Computed values

LiScAuGa (F-43m)
functional: PET-MAD-S 1.6 (machine-learned potential)
VRH shear modulus G: 35.36 GPa
Hill Young's modulus EH: 94.16 GPa
single-crystal elastic constant C11: 112.0 GPa
single-crystal elastic constant C12: 83.48 GPa
single-crystal elastic constant C44: 63.81 GPa
Hill-averaged Poisson ratio: 0.331